formula; symmetry; functional; result
Co₂₁Cu₆Al₂₅Ge₂; Pmmm; r2SCAN meta-GGA; "shear modulus of elasticity 104 GPa; elastic modulus (E) 259 GPa"
NaNiSi₂O₆; C2/c; HSE06 hybrid DFT; calculated bandgap energy 1.17 eV